First-principles data

crystal	symmetry	theory	remark	ΔE_f [eV/atom]	measured
W3Ag	P2/m	AM05	-	0.51	-
K2BiSbTe4	C2/m	r2SCAN	doubtful: it includes the strain energy of another functional's geometry	-0.67	-
CsCl-type PbSe	-	r2SCAN	doubtful: it includes the strain energy of another functional's geometry	-0.41	PbSe (Fm-3m): formation enthalpy = -0.5332 eV/atom (298 K)
SnZn4SeTe4	R3m	rev-vdW-DF2	-	-0.25	-
W2MoReS8	P-6m2	PET-OMat-S (machine-learned potential)	doubtful: it includes the strain energy of another functional's geometry	-0.68	-
TaZr3Si3Ge	Pmm2	PBE	doubtful: it includes the strain energy of another functional's geometry	-0.46	-
TaW3Ge2Si6	Cm	PET-MAD-S 1.6 (machine-learned potential)	-	-0.20	-
VNiGe	Pnma	PBE	-	-0.33	-
La2YTaO7	Cmmm	PBEsol	-	-3.40	-
Nb4AsP3	C2	PBE	doubtful: it includes the strain energy of another functional's geometry	-0.93	-
Ga6PAs5	P3m1	MACE-MPA-0 (machine-learned potential)	-	-0.36	-
Zr4MgAlC2	P-6m2	PET-OMat-S (machine-learned potential)	-	-0.60	-